| Compound | Space group | Case | Theory | Remark | Result |
|---|---|---|---|---|---|
| amorphous In-Ga oxide (In:Ga = 1:2) | - | O atom (bonded to 2 In and 1 Ga; 3.75 Å from the defect) at an O vacancy (charge +2; the missing O was bonded to 1 In and 2 Ga; nearest metals Ga at 2.0 Å, Ga at 2.3 Å, In at 2.5 Å, Ga at 2.9 Å and Ga at 3.1 Å) | HSE06 on r2SCAN geometries | such values missed their lab check; a learned potential made the glass | quadrupole coupling C_Q of ¹⁷O -4.54 MHz |
| third intermediate in the aqueous cleavage of the Si-O bond of SiF3-OTi(OH)3 (a cluster model of a silicate of Ti) by HF2⁻ | - | 3 further explicit waters, etchant at 1 mol/L, associative path; at this point: adduct | ωB97M-V/SMD//B3LYP-D4 | - | Si-O Wiberg bond order (bond to the leaving group) 0.48; intrinsic atomic orbital charge on the central Si 1.99 e; intrinsic atomic orbital charge on the leaving O -0.83 e |
| clean GaN(10$\bar{1}$0) | - | Hf atom (bonded to 4 Cl, and to 2 N of the surface) of intact adsorbed HfCl4, surface coverage 1.01 nm⁻² | r2SCAN ΔSCF on r2SCAN+rVV10 geometries | its lab check passed, but had no case like this; its calibration, in a metal, may not carry over; less sure, as electrons probably drifted into a level that the hole pulls down; less sure for a transition metal in a compound | core-level Hf 4f7/2 binding energy (from the vacuum level of the adsorbate-free surface, calibrated to one measured line) 22.28 eV |
| gaseous ZrCpF2 | - | name: (cyclopentadienyl)difluorozirconium | binary-encounter-Bethe (BEB) theory on G0W0 levels//ωB97X-D3(BJ) | not checked against measurements | peak total electron-impact ionization cross section 18.2 Å²; electron energy at the peak of the ionization cross section 82 eV |
| a-SiCN:H (21 at.% H, Si$_{46}$N$_{32}$C$_{26}$H$_{28}$) | - | reaction Si-H + H2 → Si-H + H2 of one molecule with one Si-H bond, one 1.47 Å bond chosen for a low-energy saddle point, first coordination shell 1 H + 2 N + 1 C around the attacked Si and 1 Si around the leaving H | transition-state theory on r2SCAN+rVV10 | not checked against measurements; the glass is a bond-switching model; this glass's gap and easiest reactions may be those of defects; the highest of 2 saddles; the H passes by way of another atom; no tunnelling or back reaction | log10 of the rate constant in s⁻¹ (once the molecule is beside the bond, 400 °C) 3.1; log10 of the rate per bond in s⁻¹ (in equilibrium with the gas at 1 bar, 400 °C) -10.5; log10 of the rate constant in s⁻¹ (once the molecule is beside the bond, 900 °C) 7.1; log10 of the rate per bond in s⁻¹ (in equilibrium with the gas at 1 bar, 900 °C) -3.3 |
| Zn$_2$SiO$_4$ glass | - | reaction Si-O + H2 → Si-H + H-O of one molecule with one Si-O bond, arithmetic mean across 3 typical bonds | r2SCAN+rVV10 | this method missed its lab check on reaction energies; a learned potential made the glass; the search is unsure in glasses with a metal; reducing the cations instead may be far more favourable; many such bonds gave no path; at some sites the attacked bond doesn't fully break | reaction energy (from the free gas and the empty glass, negative if favourable) 1.14 eV |
| Si$_{0.5}$Ge$_{0.5}$(100) fully covered by OH–Si–Ge–H dimers, with the adsorbates on alternating sides of the row | - | etch step (*Ge)2(*GeH)Si(OH) + HF(g) + HF(g) → (*Ge)2SiF(OH) + *GeH2 + HF(g) (HF breaking the Si-Ge dimer bond, with a second HF as the proton's relay), at the Si atom initially bonded to one O (1.66 Å) and three Ge (2.39, 2.39, 2.46 Å), 2.46 Å bond cleaved, 1.22 nm² surface cell | HSE06-D3(BJ)//r2SCAN+rVV10 | r2SCAN+rVV10 missed its lab check on barriers; a higher saddle may lie on the way; one random arrangement of the alloy | activation barrier (from the adsorbed state) 1.71 eV; transition-state energy (relative to the separated reactants) 0.42 eV; reverse barrier (from the adsorbed products) 2.09 eV |
| free-standing Hf$_{0.5}$Zr$_{0.5}$O$_2$ slab (parent phase: polar orthorhombic Pca21, orientation: (011), cation layers: 8) | - | P ∥ c, alternating Hf/Zr planes, 3 HCl(ads)/37 Å² on each face | r2SCAN on r2SCAN+rVV10 geometries | not checked against measurements; includes the effect of the field from its faces' net charge; the bare film is only metastable; it may have no barrier to the lower form; only metastable | energy change from the bare film (per HCl taken up, negative if favorable) -1.432 eV |
| amorphous In-Zn mixed oxide with a molar In-to-Zn ratio of 1:5 | - | O atom (bonded to 4 Zn at 1.92 to 2.06 Å), defect-free, melt-quenched sample 6 | r2SCAN with semicore states | such values missed their lab check; a learned potential made the glass; the sign means little, as η is near 1 | quadrupole coupling C_Q of ¹⁷O -2.21 MHz |
| the reaction TaCp2(NH)* → TaCp2* + NH* on N-terminated ε-TaN(10-11) | - | - | optB88-vdW//rev-vdW-DF2 | this method puts whole depositions too far uphill | reaction energy (each species adsorbed separately) -0.43 eV |
| H interstitial close to the Si(001)/Si$_2$N$_2$O interface | - | amorphous Si$_2$N$_2$O layer, 0.4 Å away from interface 2, bonded to 1 nitrogen atom(s) when the charge is +1 and 1 when it is -1 | HISS | one site in one model; the H stays a proton, with its electrons on the stack's own atoms; the same calculation in HSE06 missed its lab check | effective correlation energy U (charge 0) -0.82 eV |
| bare CoSi2(111), ending in a Si-Co-Si trilayer | - | surface Si atom (bonded to 3 Co and 3 Si, and to O of the adsorbate; 0.1 Å below the adsorbate-free surface's top heavy atom; one of 3 alike) beside intact adsorbed Ti(OMe)4, coverage 0.91 per nm² | PBEsol ΔSCF on r2SCAN+rVV10 geometries | its lab check passed, but had no case like this | core-level Si 2p3/2 binding energy (from the Fermi level, calibrated to one measured line) 99.86 eV; core-level Si 2p3/2 binding-energy shift (relative to the substrate's own line) 0.28 eV |
| gas-phase dissociation ZnCpCl → ZnCl + Cp | - | - | CCSD(T)//ωB97X-D3(BJ) | not checked against measurements | bond dissociation energy at 0 K 3.24 eV |
| rock salt-type AlN:Be,Zr (16.7% Be, 16.7% Zr, relative to all cations) | - | cell and ions relaxed to zero stress, single Al$_{32}$Be$_8$Zr$_8$N$_{48}$ SQS cell | DFT (r2SCAN) | not checked against measurements | lattice constant a 4.169 Å |
| gaseous YH(OiPr)2 | - | name: hydridodiisopropoxoyttrium | G0W0@ωB97X-D3(BJ)//ωB97X-D3(BJ) | not checked against measurements | binding energy of occupied level 13 (counted from the highest, with levels of like energy grouped) 29.2 eV; binding energy of occupied level 14 (counted from the highest, with levels of like energy grouped) 32.6 eV |
| diamond cubic Si | Fd-3m | Al on Si's site next to N on Si's site, net spin 0 μB at charge 0 and 1 μB at charge -1 | DD-r2SCAN + one-dimensional multiphonon theory with HSE06 coupling | the carrier changes its orbital on the way; from an extrapolated curve; such values missed their lab check badly, and real capture can be far faster | direct multiphonon capture cross-section at 300 K (electron capture at charge 0) 5.1e-16 cm² |
| otherwise H-covered InN(0001) | - | reaction SiH2(g) + NH2* → NH(SiH3)* (insertion in a surface bond) at a surface In atom, H on three top atoms in four, a neighbouring In bears H, 1.30 nm² cell | r2SCAN+rVV10 | the surface rearranged as it relaxed | zero-point correction to the activation barrier (from the adsorbed state) -0.24 eV |
| amorphous In-Ga-Zn oxide (In:Ga:Zn = 3:2:1) | - | O atom (neighbours Ga at 1.82 Å (which has 4 O), Zn at 2.05 Å (4 O), Zn at 2.12 Å (5 O), In at 2.18 Å (5 O); 2.57 Å from the defect) at an O vacancy (charge 0; the missing O was bonded to 2 In and 1 Ga; nearest metals In at 1.7 Å, In at 1.8 Å, Ga at 2.4 Å, In at 3.0 Å and Ga at 3.4 Å), 1 eV broadening, energy scale calibrated to ZnO's measured peak | r2SCAN with a full core hole | not checked against measurements; a learned potential made the glass | peak cross-section of the O K-edge absorption (the only peak) 1.07 Mb |
| single Rh interstitial in a-C:H with 36% H content | - | q = 0, average of the lowest-energy sites of the cells | r2SCAN+rVV10 on r2SCAN geometries | not checked against measurements; the glass is a bond-switching model; the glass settled further in some cells | solution energy (against bulk Rh) 1.45 eV; solution energy (against a free Rh atom) -4.34 eV |
| TiSi$_2$(C54)(001), rearranged from the bare surface, at 23.0 adsorbed O per nm² | - | reaction H2O(g) → O(surface) + H2(g), simulation cell with a 1.57 nm² cross-section parallel to the surface | r2SCAN+rVV10 | not checked against measurements; a rebuilt layer, which a real surface needn't reach | mean reaction energy (from zero up to this coverage) -1.88 eV |
| corundum (Al$_2$O$_3$) | - | substitutional germanium on the aluminum site neighboring interstitial oxygen, charge state 0, total spin 1/2, approximate point group C1 | hybrid DFT (HSE06) | this charge is never the stable one | net spin on all the Al atoms -0.01 electrons; net spin on all the Ge atoms -0.01 electrons; net spin on all the O atoms 1.02 electrons |
| zinc-blende ZnS(110), with one H2S for each top Zn, a third of them split into SH and H | - | band of the free S-H stretch of weakly hydrogen-bonded SH2 bonded to Zn (one mode per cell) at the reacting site after the step S-H* + HfCl4 → S-HfCl3* + HCl, 1.2 nm² cell | DFT (PBEsol) | the product may have lower forms | harmonic wavenumber 2579 cm-1 |
| Cr-for-Ga substitution at the (10$\bar{1}$0) 180° domain wall of wurtzite-structure GaN | - | zigzag inversion domain boundary (IDB*), charge state q = 0, one defect per 99 Å² of wall, planar wall motion | HSE06 on r2SCAN+rVV10 geometries | not checked against measurements | barrier for the wall to step through the defect (easier direction) 3.055 eV; barrier for the wall to step through the defect (harder direction) 3.305 eV; highest overall climb for the wall to pass the defect (easier direction) 3.695 eV; highest overall climb for the wall to pass the defect (harder direction) 3.706 eV; barrier for the same area of wall without the defect 3.425 eV |
| all-amorphous Al$_2$O$_3$-on-SiO$_2$ stack | - | Al atom (bonded to 1 H at 1.61 Å and 3 O at 1.72 to 1.83 Å; bonded to the added H; 2.4 Å into the amorphous Al2O3 from the interface) at an O vacancy with added 2 H (charge 0; 0.8 Å into the amorphous Al2O3 from the interface) in a stack | HSE06 ΔSCF | atoms' shifts narrowly missed their lab check; one small model of the interface; the frozen core made Al's shifts 12% off in test molecules | core-level Al 2p binding-energy shift (relative to the same atom without the defect) 0.53 eV |